Within LDA+U, substitutional vanadium on the Ti site in Sr2TiO3F2 in P4/nmm (x_V = 25%) is found to have a net magnetic moment of the simulation cell (spin only) of 1 μB and a largest on-site spin moment of 0.950 μB.
Within hybrid DFT (HSE06), MoVC2(10-10) surface in P-3m1 (film 5.0 angstroms in thickness) is found to have a work function φ of 4.4 eV.
The (100) surface of WGe2 in Pnma (9.5 Å film) was studied in DFT (r2SCAN), where its E_surf equals 2.0 J m⁻².
Ti3Rh6Sn2Ge in Immm was studied in DFT (PBEsol), where its aggregate compressional wave velocity VP equals 5.582 km s⁻¹, its S-wave velocity of the polycrystalline material equals 2.774 km s⁻¹ and its ΘD (elastic) equals 377.4 K.